compound	space group	system	method	result	lab value
Cs1 F7 Lu2	#65	gap: own, wavelength: 165, thickness: 500	r²SCAN with independent particles and r²SCAN's gap	electronic contribution to the relative permittivity at the independent-particle level 2.38	-
Se2 Sn1	#137	-	r²SCAN+rVV10 with independent particles and r²SCAN+rVV10's gap	electronic contribution to the relative permittivity at the independent-particle level 8.50; spread in the absorption edge across light polarizations 0.58 eV	Se2 Sn1 (P-3m1): electronic permittivity = 9.4 (along c, infrared reflectivity)
Br1 Cl1 Nb1 O1	#5	gap: HSE06, wavelength: 589, thickness: 500	r²SCAN+rVV10 with independent particles and HSE06's gap	electronic contribution to the relative permittivity at the independent-particle level 5.43	-
Br4 O1 W1	#79	-	r²SCAN+D4 with independent particles and r²SCAN+D4's gap	electronic contribution to the relative permittivity at the independent-particle level 7.57; spread in the absorption edge across light polarizations 0.36 eV	-
Ca1 Cl4 Ge1 La2	#164	-	r²SCAN+rVV10 with independent particles and G0W0's gap	electronic contribution to the relative permittivity at the independent-particle level 8.10	-
In1 P1 S4	#82	-	r²SCAN+rVV10 with independent particles and r²SCAN+rVV10's gap	electronic contribution to the relative permittivity at the independent-particle level 6.04; Abbe number 9.6; spread in the absorption edge across light polarizations 0.38 eV	-
As1 Cs1 Mo1 O6	#62	-	r²SCAN with independent particles and HSE06's gap	electronic contribution to the relative permittivity at the independent-particle level 4.79; Abbe number 14.0; spread in the absorption edge across light polarizations 0.15 eV; theoretical maximum solar cell efficiency for a film 500 nm thick 1.2 %; optical absorption coefficient α at 589 nm 0.00 per μm	-
K1 Sc1 Te2	#166	gap: own, wavelength: 589, thickness: 500	r²SCAN+rVV10 with independent particles and r²SCAN+rVV10's gap	electronic contribution to the relative permittivity at the independent-particle level 7.85	-
Ag1 Na1 O2	#63	-	an independent-particle absorption spectrum (r²SCAN, shifted to HSE06's gap)	electronic contribution to the relative permittivity at the independent-particle level 4.73; static birefringence Δn (IPA) 0.804; long-wavelength refractive index (IPA) 2.18; spread in the absorption edge across light polarizations 0.59 eV; computed optical absorption edge minus bandgap 0.79 eV	-
O1 Rb2 Te1	#36	-	r²SCAN with independent particles and HSE06's gap	electronic contribution to the relative permittivity at the independent-particle level 3.77; Abbe number 10.5; spread in the absorption edge across light polarizations 0.15 eV; theoretical maximum solar cell efficiency for a film 500 nm thick 3.1 %; optical absorption coefficient α at 589 nm 0.00 per μm	-
orthorhombic PbO	-	gap: HSE06, wavelength: 589, thickness: 500	r²SCAN+rVV10 with independent particles and HSE06's gap	electronic contribution to the relative permittivity at the independent-particle level 6.03	-
LiMgN	R-3m	gap: HSE06, wavelength: 589, thickness: 500	r²SCAN with independent particles and HSE06's gap	electronic contribution to the relative permittivity at the independent-particle level 4.46	-
K3Au3Sb2	R-3m	-	an independent-particle absorption spectrum (r²SCAN, shifted to HSE06's gap)	electronic contribution to the relative permittivity at the independent-particle level 9.83; spread in the absorption edge across light polarizations 0.57 eV; computed optical absorption edge minus bandgap 0.09 eV	-
GeTe	Pnma	-	r²SCAN+rVV10 with independent particles and r²SCAN+rVV10's gap	electronic contribution to the relative permittivity at the independent-particle level 19.07; spread in the absorption edge across light polarizations 0.09 eV	GeTe (R3m): electronic permittivity = 37 (crystalline, degenerate p-type)
Br6 Rb2 S1	#225	-	r²SCAN+rVV10 with independent particles and r²SCAN+rVV10's gap	electronic contribution to the relative permittivity at the independent-particle level 6.59; spread in the absorption edge across light polarizations 0.00 eV	-
Ga5 Na1 O12 Ti2	#55	-	r²SCAN with independent particles and HSE06's gap	electronic contribution to the relative permittivity at the independent-particle level 3.82; Abbe number 31.3; spread in the absorption edge across light polarizations 0.17 eV; optical absorption coefficient α at 589 nm 0.00 per μm	-